{"formula": "CoRuPt2Ni4", "sg": "Pmmm, No. 47", "xc": "DFT-PBEsol", "net magnetic moment [μB/atom]": 0.31}
{"formula": "BaSnF6 (barium hexafluorostannate)", "sg": "R-3, No. 148", "xc": "HSE06@PBE", "calculated band gap [eV]": 7.85}